Computed values

Within r2SCAN+rVV10, C8H13ClN4O3 in C2 is found to have an average electron effective mass of 21.00 mₑ.
Within r2SCAN+SOC, Sr₃RbBr₇ in C2/m, #12 is found to have a valence-band spin splitting of 0.00 meV, a spin-splitting parameter α of the valence band of 0.00 eV Å, a magnitude of the conduction-band spin splitting of 0.00 meV and a conduction-band spin-splitting coefficient α of 0.00 eV Å.
AgTi₄C₃ in P6₃/mmc, #194 was studied in r²SCAN, where its modulus of rigidity (G) equals 87.5 GPa, its Young's modulus (Y) equals 224 GPa, its negative ratio of transverse to axial strain equals 0.28, its density ρ equals 5.71 g/cm³, its bulk modulus (K) equals 166 GPa and its universal elastic anisotropy index equals 1.3.
Within r²SCAN, ZrCs₂As₂O₆ in P-3m1, #164 is found to have an energy above hull (E_hull) of 28 meV atom⁻¹, an energy of cohesion of 4.88 eV atom⁻¹ and a density ρ of 4.86 g/cm³.
Zn₄CsP₃ in P4/mmm, #123 was studied in r²SCAN, where its 11 component of the elastic stiffness tensor in Voigt notation equals 113 GPa, its 12 component of the elastic stiffness tensor in Voigt notation equals 16.7 GPa, its 13 component of the elastic stiffness tensor in Voigt notation equals 20.8 GPa, its 33 component of the elastic stiffness tensor in Voigt notation equals 62.3 GPa, its 44 component of the elastic stiffness tensor in Voigt notation equals 22.6 GPa and its 66 component of the elastic stiffness tensor in Voigt notation equals 25.3 GPa.
Within r²SCAN, Tb₂Ba₃O₅Cl₂ in I4/mmm, #139 is found to have a Cl 3p orbital occupancy per atom of 5.7 and a barycentre of the filled part of the Cl 3p band referenced to the valence band edge Ev of -2.76 eV.
Within r²SCAN, Cd(SO2)2(AsF6)2 in Fdd2 is found to have a cadmium electric field gradient (Vzz) of 3.83 ×10²¹ V/m², a Cd quadrupolar asymmetry parameter ηQ of 0.78, an arsenic electric field gradient (Vzz) of 4.22 ×10²¹ V/m², an As quadrupolar asymmetry parameter ηQ of 0.77, an abs(CQ) for As of 31.8 MHz and a highest ν_NQR(As) of 17.4 MHz.
RuLi₃H₇ in P4₂/mnm, #136 was studied in r²SCAN, where its shortest Ru–H bond length equals 1.62 Å and its shortest Li–H bond length equals 1.88 Å.
Within r²SCAN, IrRhP₆ in C2/m, #12 is found to have a Bader volume averaged over Rh sites of 15.7 Å^3, a Bader volume averaged over Ir sites of 17.6 Å^3 and a Bader volume averaged over P sites of 16.0 Å^3.
Within r²SCAN, ZnCo₂Ta₂Ti₅ in P4/mbm, #127 is found to have a total DOS at the Fermi energy calculated with SOC of 0.71 per eV per atom and an atomisation energy per atom including spin-orbit effects of 5.02 eV atom⁻¹.
Within r2SCAN+rVV10, Ba2Au3ZnSb4 in P-4m2 is found to have an interband contribution to ε2 at 3 eV of 15 and an interband contribution to ε2 at 5 eV of 7.0.
Ti3Rh2Zn3 in P-62m was studied in r²SCAN, where its spectral position of the reflectivity minimum equals 740 nm and its reflectance R(λ_dip) equals 56 %.
GaSc₄SiN₂ in P-6m2, #187 was studied in r²SCAN, where its nitrogen electric field gradient (Vzz) equals 0.29 ×10²¹ V/m², its N quadrupolar asymmetry parameter ηQ equals 0.00, its abs(CQ) for N equals 0.142 MHz and its highest ν_NQR(N) equals 0.106 MHz.
AgBC₄N₄ in P-43m, #215 was studied in HSE06, where its calculated E_gap equals 5.99 eV.
Within r2SCAN+rVV10, C13H23BrO in P21 is found to have a density of states effective mass for electrons of 7.4 mₑ, an electron effective density of states (Nc) at room temperature of 5.1e+20 cm⁻³, a ΔE to next CB of 0.00 eV, an effective mass of a hole (m*h) of 30 mₑ, a valence-band density-of-states effective mass of 16 mₑ and an effective density of states in the valence band at room temperature of 1.6e+21 cm⁻³.
Ca(AsF6)F in P-1 was studied in r²SCAN, where its 44 component of the elastic stiffness tensor in Voigt notation equals 29.1 GPa, its 55 component of the elastic stiffness tensor in Voigt notation equals 13.2 GPa, its 66 component of the elastic stiffness tensor in Voigt notation equals 18.5 GPa, its 14 component of the elastic stiffness tensor in Voigt notation equals -1.1 GPa, its 15 component of the elastic stiffness tensor in Voigt notation equals 0.3 GPa and its 16 component of the elastic stiffness tensor in Voigt notation equals -7.2 GPa.
Within r2SCAN+rVV10, KNa(SH)2 in C2/m is found to have an effective electron mass in the b direction of 0.36 mₑ, an electron effective mass at 6° from [10−1] of 0.38 mₑ and an electron effective mass at 16° from [101] of 0.40 mₑ.
Within r2SCAN+rVV10, BiYLi₂Te₄ in P2/m, #10 is found to have a formation energy of -1.06 eV atom⁻¹.
Within r2SCAN+rVV10, the Mössbauer hyperfine parameters of 121Sb in Sb₂Se in C2/m, #12 is found to have an average isomer shift relative to InSb of -3.48 mm/s.
Ba₃In₂As₄O₁₆ in P2₁/c, #14 was studied in r²SCAN, where its mh* (∥ b) equals 3.8 mₑ, its hole effective mass mh* at 5° from [100] equals 9.9 mₑ and its effective mass of holes at 5° to the ab-plane normal equals 27 mₑ.
Sr2MnAlS5 in P1 was studied in r²SCAN, where its average electron effective mass equals 2.70 mₑ.
Within r2SCAN+U shifted to the HSE06 gap, WMnLi₂O₆ in R3, #146 is found to have a refractive index extrapolated to infinite wavelength of 2.50, an electronic part of the relative permittivity (εel) of 6.25, a RI at 589 nm of 2.70, a double refraction at long wavelengths of 0.067, a birefringence at a wavelength of 589 nm of 0.100 and an Abbe number (νd) of 8.3.
MoTa₂Ti₆ in P-3, #147 was studied in r²SCAN, where its interband contribution to ε2 at 0.5 eV equals 73, its interband contribution to ε2 at 0.75 eV equals 59, its interband contribution to ε2 at 1 eV equals 57, its interband contribution to ε2 at 1.25 eV equals 49, its interband contribution to ε2 at 1.5 eV equals 43 and its interband contribution to ε2 at 2 eV equals 28.
Pd₃YLa in Cmcm, #63 was studied in r²SCAN, where its lanthanum electric field gradient (Vzz) equals 2.74 ×10²¹ V/m², its La quadrupolar asymmetry parameter ηQ equals 0.26, its abs(CQ) for La equals 13.7 MHz, its highest ν_NQR(La) equals 2.91 MHz, its yttrium electric field gradient (Vzz) equals -1.48 ×10²¹ V/m² and its Y quadrupolar asymmetry parameter ηQ equals 0.45.
Ir₃Hf₂Y₂ in R-3m, #166 was studied in r²SCAN, where its bulk modulus B0 equals 119 GPa.
Within r2SCAN+rVV10, Sn₂TeSe in R-3m, #166 is found to have an interband contribution to ε2 at 3 eV of 18 and an interband contribution to ε2 at 5 eV of 3.1.
AlTmGe in Cmcm, #63 was studied in r²SCAN, where its bare conduction-electron plasma energy Ep equals 4.34 eV, its lowest unscreened intraband plasma energy over electric-field directions equals 3.53 eV, its lowest plasmon energy equals 15.93 eV, its solar energy absorption of an opaque layer equals 45 %, its T_vis of a 10 nm film equals 21 % and its hyperbolic spectral bandwidth Δ(ħω) equals 0.00 eV.
Within r2SCAN+U, CoBaTeO₆ in C2, #5 is found to have a me* (⊥ bc) of 7.2 mₑ.
Zn₁₁RhSc in C2/m, #12 was studied in r²SCAN, where its ratio of absorption cross-section to particle volume for a small sphere suspended in water at wavelengths of 400 to 700 nm equals 14 μm²/μm³ and its ratio of absorption cross-section to particle volume for a small sphere suspended in water at wavelengths of 700 to 1350 nm equals 4.0 μm²/μm³.
ReTlNaBr₆ in P-31c, #163 was studied in r2SCAN+rVV10, where its energy above hull (E_hull) equals 60 meV atom⁻¹, its energy of cohesion equals 3.08 eV atom⁻¹, its density ρ equals 5.06 g/cm³ and its energy of formation including the spin-orbit interaction equals -0.792 eV atom⁻¹.
Pd₂Co₂Hf₃As₄ in Pm, #6 was studied in r²SCAN, where its plasma frequency equals 1.50 eV, its √⟨v_F²⟩ equals 1.81 ×10⁵ m/s, its electrical resistivity times electron MFP equals 44.9 ×10⁻¹⁶ Ω m², its lowest plasma frequency ωp equals 1.18 eV, its maximum plasma frequency equals 1.77 eV and its electrical resistivity times electron mean free path (ρ·λ) for transport along the best axis equals 36.8 ×10⁻¹⁶ Ω m².
Within r²SCAN, SiB₆ in R-3m, #166 is found to have a bare conduction-electron plasma energy Ep of 3.12 eV, a lowest unscreened intraband plasma energy over electric-field directions of 1.34 eV, a solar energy absorption of an opaque layer of 63 %, a T_vis of a 10 nm film of 64 %, a hyperbolic spectral bandwidth Δ(ħω) of 0.30 eV and a mean imaginary dielectric constant ε₂ due to interband transitions at wavelengths of 800 to 2500 nm of 11.